{"formula": "the gas-phase reaction MgCp(OiPr) → MgCp + OiPr", "xc": "r2SCAN-D4//PBE0-D3(BJ)", "remark": "not checked against measurements", "bond dissociation enthalpy at 298 K [kJ/mol]": 376.6}
{"formula": "substitutional Hf on one Si site 4.4 Å below the Si-terminated (112) surface of tetragonal WSi2", "xc": "rev-vdW-DF2", "remark": "this method missed its lab check on pure metals", "reaction energy ΔE for host + Hf(s) → Hf-substituted host + Si(s) [eV]": 1.17}
{"formula": "the reaction CHC* → CH* + C* on Al-terminated θ-CuAl2(001)", "xc": "r2SCAN+rVV10//rev-vdW-DF2", "remark": "not checked against measurements; the surface itself rearranges", "surface reaction energy ΔE, each adsorbate in its own cell [eV]": -0.64}
{"formula": "hydroxylated α-Al2O3(0001), with 15.3 bridging OH per nm²", "case": "band of the O-H stretch of OH bonded to two Al (the higher in wavenumber of 2 such; 3 modes per cell) at the reacting site before the step O-H* + HfI4 → O-HfI3* + HI, 1.4 nm² cell", "xc": "rev-vdW-DF2", "mean bond distance of the stretching bonds [Å]": 0.968}
{"formula": "decomposition of surface-bound MoOBr4 to surface-bound MoBr4 and oxygen adatom on Mo(321)", "xc": "optB88-vdW//rev-vdW-DF2", "remark": "this method puts whole depositions too far uphill", "surface reaction energy ΔE, each adsorbate in its own cell [eV]": -1.60}
{"formula": "stack of SiO2 on 4H-SiC(11-20)", "case": "interface 2", "xc": "DFT-r2SCAN", "remark": "one small model of the interface; the same calculation in HSE06 missed its lab check", "valence band offset (VBM of 4H-SiC less that of amorphous SiO2) [eV]": 1.68, "conduction band offset (CBM of amorphous SiO2 less that of 4H-SiC) [eV]": 2.08}
{"formula": "amorphous 2:2:1 indium-gallium-zinc oxide", "case": "Ga atom (bonded to 4 O; 3.73 Å from the defect) at interstitial H (charge -1; as H on metal; nearest metals In at 1.8 Å, Ga at 2.7 Å, In at 2.9 Å, Ga at 3.3 Å and Ga at 3.7 Å)", "xc": "DFT-r2SCAN", "remark": "such values missed their lab check; a learned potential made the glass; usually not the lowest form at this charge; includes a lasting rearrangement of the glass", "⁷¹Ga quadrupole coupling constant (C_Q) [MHz]": 9.1, "asymmetry parameter η of the electric field gradient tensor": 0.51}
{"formula": "amorphous HfO2 with an unpassivated surface", "case": "etch step CH3Cl(g) → CH3 (on 1 O) + Cl (on 1 Hf) (CH3Cl breaking its C-Cl bond), 1.19 nm² cell", "xc": "HSE06-D3(BJ)//r2SCAN+rVV10", "remark": "not checked against measurements; one patch of a glass that a learned potential made", "reactant adsorption energy before reaction (negative means binding) [eV]": -1.07, "reaction energy relative to the separated reactants [eV]": -1.86}
{"formula": "amorphous In-Ga-Zn oxide (In:Ga:Zn = 2:1:2)", "case": "In atom (bonded to 5 O and 1 H; to 6 O without the defect; 2.19 Å from the defect) at an O vacancy holding one H (charge -1; as H on metal; the missing O was bonded to 2 In and 2 Zn; nearest metals In at 2.2 Å, In at 2.2 Å, Zn at 2.5 Å, Zn at 2.9 Å and Zn at 3.0 Å)", "xc": "LAK on r2SCAN geometries", "remark": "such values missed their lab check, which had only other elements; a learned potential made the glass; it may ionize in a larger cell; metals trap two of the electrons, and in HSE06 such forms are almost never as stable as charge +1; includes a lasting rearrangement of the glass", "¹¹⁵In quadrupolar coupling constant C_Q [MHz]": -242}
{"formula": "pristine TiN(100)", "case": "reaction [C2H5O]* + Ru(EtCp)(dmpd) → dmpd* + [C2H5O]Ru(EtCp) (Ru(EtCp)(dmpd) = (2,4-dimethylpentadienyl)(ethylcyclopentadienyl)ruthenium) at a full inhibitor layer of ethanol (bound by EtOH → C2H5O* + ½ H2; 6.7 per nm²), less one molecule per cell,, 1.78 nm² cell, gas at 10 Pa", "xc": "transition-state theory on optB88-vdW//r2SCAN+rVV10", "remark": "not checked against measurements; from a constrained structure, not a true saddle; the final products' energy is unknown; with estimated vibrations", "log10 of the net turnover frequency in s⁻¹ at 150 °C, neglecting competing reactions": -60.6, "log10 of the net turnover frequency in s⁻¹ at 250 °C, neglecting competing reactions": -49.3, "log10 of the net turnover frequency in s⁻¹ at 350 °C, neglecting competing reactions": -41.6}
{"formula": "bixbyite In2O3", "sg": "Ia-3, cubic", "case": "Ni substitutional on In, charge 0, spin 1/2, on the In site with 6 O at a mean 2.18 Å, about Ci symmetry, nucleus: In with 6 O at 2.12 to 2.24 Å, 3.79 Å from the atom with the most spin, mean of 2 alike", "xc": "DFT-HSE06", "remark": "the isotropic part lacks core polarization", "Fermi contact hyperfine parameter a of ¹¹⁵In [MHz]": 24.9, "¹¹⁵In anisotropic HF coupling A_aniso (A∥ = A_iso + 2A_aniso) [MHz]": -0.28}
{"formula": "gas-phase dissociation Si(O)Me → SiMe + O", "xc": "PBE0-D3(BJ)//ωB97X-D3(BJ)", "remark": "not checked against measurements", "BDE(0 K) [eV]": 6.00}
{"formula": "HCl adsorbed on bare Ni(100)", "case": "coverage 1.04 per nm², intact", "xc": "RPBE", "remark": "the same calculation in r2SCAN+rVV10 missed its lab check; at best metastable, as a reacted form is lower in r2SCAN+rVV10", "adsorbate binding energy Eb (more negative = stronger binding) [eV]": -0.04}
{"formula": "HfO2 in the antipolar Pbca phase with Sc substituting on 6.25% of cation sites and O-site vacancies on 1.56% (compensating) plus 1.56% (uncompensated) of O sites", "case": "stress-free, one quasi-random Hf30Sc2O62 cell", "xc": "HSE06 on r2SCAN+rVV10 geometries", "remark": "not checked against measurements", "theoretical energy band gap (counting any defect levels) [eV]": 2.1}
{"formula": "C2H5 adsorbed on Rh(211)", "xc": "rev-vdW-DF2", "closest C(ads)–Rh(surf) contact [Å]": 2.10, "closest H(ads)–Rh(surf) contact [Å]": 1.90, "length of the longest C-H bond within the adsorbed species [Å]": 1.16, "C-C bond length of the adsorbed species [Å]": 1.52}
{"formula": "SiI3CH3 surface species on tetragonal MoSi2(110) with Mo and Si in the outermost layer", "xc": "RPBE//rev-vdW-DF2", "remark": "the same calculation in rev-vdW-DF2 missed its lab check on binding energies", "Gibbs free energy change on adsorption (harmonic) at 200 °C and 10 Pa [eV]": 0.21, "Gibbs free energy change on adsorption (harmonic) at 300 °C and 10 Pa [eV]": 0.49, "Gibbs free energy change on adsorption (harmonic) at 400 °C and 10 Pa [eV]": 0.76}
{"formula": "180° domain wall parallel to (21-30) in ZnSe (wurtzite, P6_3mc)", "case": "an IDB* with a kink every 2½ cells, whose step moves those kinks, at -3% biaxial strain across the polar axis", "xc": "r2SCAN+rVV10", "remark": "not checked against measurements; small changes of the gap are unreliable", "theoretical energy band gap (of a single domain, on the supercell's k-mesh) [eV]": 1.9, "theoretical energy band gap (with the walls, on the supercell's k-mesh) [eV]": 2.0, "valence-band edge shift with respect to the single domain [eV]": 0.00, "conduction-band edge shift relative to a single domain [eV]": 0.06}
{"formula": "gaseous Se(NCO)2", "case": "name: bis(isocyanato)selenium", "xc": "ωB97M-V//ωB97X-D3(BJ)", "Se 4p contribution to the hole orbital after ionisation without geometry relaxation [%]": 75, "N 2p contribution to the hole orbital after ionisation without geometry relaxation [%]": 15, "root-mean-square (RMS) radius of the orbital from which the electron is removed in vertical ionization [Å]": 1.7}
{"formula": "wurtzite AlN co-doped with B (8.33% of cation sites) and Lu (8.33% of cation sites)", "case": "stress-free, one quasi-random Al40B4Lu4N48 cell", "xc": "r2SCAN+rVV10", "mean atomic charge of Al from Bader analysis [e]": 2.50, "mean atomic charge of B from Bader analysis [e]": 2.19, "mean atomic charge of Lu from Bader analysis [e]": 1.91, "mean atomic charge of N from Bader analysis [e]": -2.42}
{"formula": "the first transition state in the aqueous cleavage of the Ge-O bond of GeH3-OH by H2O2 (keeping its O-O bond)", "case": "3 further explicit waters, etchant at 1 mol/L, associative path; at this point: Ge-O forms and 4 H transfers", "xc": "ωB97M-V/SMD//B3LYP-D4", "Wiberg bond order (WBO) of the germanium–oxygen bond to the leaving group": 0.48, "IAO charge on the central Ge atom [e]": 0.79, "leaving-oxygen IAO charge [e]": -0.89, "Wiberg bond index of the forming Ge–O bond": 0.38}
{"formula": "self-trapped holes (a peroxide at charge +2) in amorphous In-Ga oxide (In:Ga = 1:2)", "case": "on atoms within a few Å of an O site at the top of the valence band, originally bonded to Ga at 1.80 Å, In at 2.13 Å, In at 2.20 Å", "xc": "DD-PBE0", "remark": "a learned potential made the glass; not checked against measurements, and a related check on crystals missed; one site in one model", "(2+/0) thermodynamic transition level below the conduction band edge [eV]": 2.14, "(2+/0) thermodynamic transition level above the valence band edge [eV]": 1.76}
{"formula": "amorphous Si3N4 with 4.3 NH2 and 4.3 NH per nm²", "case": "reaction [C2F3O2]* + HfCl4 → Cl* + [C2F3O2]HfCl3 at a full inhibitor layer of CF3COOH (bound by CF3COOH + NH2* → C2O2F3* + NH3; 3.4 per nm²), less one molecule per cell,, 1.16 nm² cell", "xc": "r2SCAN+rVV10", "remark": "one patch of a glass that a learned potential made; the slab has a lower form", "Bader net atomic charge of the reacting Si at the saddle point [e]": 3.05, "Bader net atomic charge of the reacting O at the saddle point [e]": -1.31, "Bader net atomic charge of the reacting Hf at the saddle point [e]": 2.49, "Bader net atomic charge of the reacting Cl at the saddle point [e]": -0.68}
{"formula": "the reaction Ru(EtCp)* → Ru(cyclo[C(CHCH3)CHCHCHCH])* + H* on Ru(0001)", "xc": "RPBE//rev-vdW-DF2", "Ea from the adsorbed reactant [eV]": 1.09}
{"formula": "amorphous oxide of In and Ga in the atomic ratio 1:1", "case": "O atom (bonded to 3 In and 1 Ga at 1.91 to 2.35 Å), defect-free, quenched sample 2", "xc": "r2SCAN with semicore states", "remark": "such values missed their lab check; a learned potential made the glass", "¹⁷O C_Q [MHz]": -3.44}